1. AuPt$_2$Sr$_4$ (0001) (R$\bar{3}$m), 8.5 Å thick layer: r2SCAN meta-GGA calculated E$_g$ 0.00 eV
2. Y2LuScO6 (P21/c), (010) surface, 10.9 Å film: r2SCAN+D3(BJ)-ATM specific surface energy 1.67 J m-2
3. In7GaTe3Se5 (P3m1): HSE06+D3(BJ) calculated maximum gap around the Fermi energy 0.681 eV, calculated gap between the highest occupied and lowest unoccupied levels 0.681 eV
4. CoNi2Cu3Al6 (Cmmm), Fe substituting for Ni, 1 in 4: MACE-MPA-0 (machine-learned potential) substitutional energy 0.40 eV
5. Ti$_2$STe$_3$ (Pm), substitutional bismuth impurity at the tellurium site (Bi$_{\mathrm{Te}}$) (site 2 of 3), 1/12 substitution: HSE06+D3(BJ) density of states N(E) averaged over approximately E$_F$ ± 0.4 eV 0.254 states/eV per atom
6. Ni$_2$MgP$_2$ (I4/mmm): OFR2 density of states N(E) averaged over approximately E$_F$ ± 0.2 eV 0.429 states/eV per atom
7. Y$_8$P$_3$S$_4$ (C2/m), neutral sulfur vacancy defect (Vac$_{\mathrm{S}}$) (site 3 of 3), 30-atom supercell, referenced to the pure elements: vdW-DF-cx (remark: doubtful: it includes the strain energy of another functional's geometry) formation energy 5.17 eV
8. Li4Hf3TiRh4Pb4 (P-43m): ωB97X lowest photon energy hν with α ≥ 10 μm⁻¹ 5.709 eV, reflectivity R(λ = 589 nm) 26.47 %, refractive index n (λ = 589 nm) 3.119, imaginary part of the refractive index at 589 nm 0.000, refractive index n (λ = 193 nm) 5.054, imaginary part of the refractive index at 193 nm 2.767
9. Ni$_5$Pd (10$\bar{1}$0) (P$\bar{6}$2m), 15.1 Å thick layer: v2-sregTM density of states N(E) averaged over approximately E$_F$ ± 0.2 eV 1.539 states/eV per atom, spin polarization ratio near the Fermi energy -83.64 %, maximum atom-resolved spin moment 0.880 μB
10. Sn$_3$InPd$_4$Ba$_2$ (C222), substitutional gold impurity at the palladium site (Au$_{\mathrm{Pd}}$) (site 2 of 3), 1/12 substitution: r2SCAN meta-GGA density of states N(E) averaged over approximately E$_F$ ± 0.4 eV 0.559 states/eV per atom
11. Zr$_3$MgN$_4$ (I4/mmm): MACE-MPA-0 (machine-learned potential) elastic tensor component C$_{44}$ 129.0 GPa, polycrystalline Poisson's ratio ν (Hill average) 0.235, polycrystalline longitudinal elastic wave velocity v$_l$ 7.891 km/s, transverse elastic wave velocity in the polycrystal 4.642 km/s, θ$_D$ from elastic constants 672.7 K
12. Zn$_2$Mg$_2$CsAs$_3$ (Pmmm), neutral interstitial helium atom (He$_{\mathrm{i}}$), 32-atom supercell, referenced to the pure elements: HSE06 hybrid DFT (remark: doubtful: it includes the strain energy of another functional's geometry) formation energy 0.66 eV
13. AuSrSbTe$_3$ (010) (P2$_1$/m), 4.4 Å thick layer: HSE12 calculated minimum direct band gap 1.609 eV
14. Sc$_6$PAs$_5$ (C2/m): DFT (PBEsol) atomic volume 19.5 Å3/atom
15. Pb$_8$Se$_5$Te$_3$ (R$\bar{3}$m): r2SCAN+rVV10 calculated maximum gap around the Fermi energy 0.737 eV, calculated gap between the highest occupied and lowest unoccupied levels 0.737 eV
16. L10 RhV, substitutional manganese impurity at the vanadium site (Mn$_{\mathrm{V}}$), 1/16 substitution: HISS density of states N(E) averaged over approximately E$_F$ ± 0.4 eV 0.529 states/eV per atom
17. TaMo5 (P-3m1): PET-MAD-S 1.6 (machine-learned potential) lowest optical phonon frequency at Γ (imaginary shown as negative) 142.1 cm^-1
18. indium monobismuthide (P4/nmm), substitutional selenium impurity at the indium site (Se$_{\mathrm{In}}$), 1/16 substitution: HSE06 hybrid DFT density of states N(E) averaged over approximately E$_F$ ± 0.4 eV 0.329 states/eV per atom
19. SnGa$_4$Sb$_2$S (Fmm2): r2SCAN meta-GGA Voigt–Reuss–Hill shear modulus 29.19 GPa, isotropic Young's modulus in the Voigt–Reuss–Hill (VRH) scheme 73.22 GPa, frequency of the highest optical mode at Γ in the computed cell 247.4 cm^-1, polycrystalline Poisson's ratio ν (Hill average) 0.254, polycrystalline longitudinal elastic wave velocity v$_l$ 4.139 km/s, transverse elastic wave velocity in the polycrystal 2.377 km/s
20. InScY$_2$N$_4$ (Pmm2): MACE-MPA-0 (machine-learned potential) lowest optical phonon frequency at Γ (imaginary shown as negative) -88.81 cm^-1
21. HfSTe (P2/m): BEEF-vdW atomic volume 28.7 Å3/atom
22. Mg2GeSi2O8 (C2/m), (001) surface, 15.2 Å film: r2SCAN meta-GGA calculated E$_g$ 3.18 eV
23. Al$_2$TaTi$_3$N$_2$ (P3m1), substitutional oxygen impurity at the nitrogen site (O$_{\mathrm{N}}$) (next to 3 Ta and 3 Ti), 1/8 substitution: mBEEF (remark: doubtful: it includes the strain energy of another functional's geometry) substitutional energy -0.70 eV
24. Co3PtNi2, (001) film, about 10 Å thick, with Ru for the outermost Co: r2SCAN meta-GGA work function 4.91 eV